DFT results

compound  space group  system  functional  surface energy σ [J/m2]
BaBe3O4  P6322  (10-11) surface  r2SCAN  1.20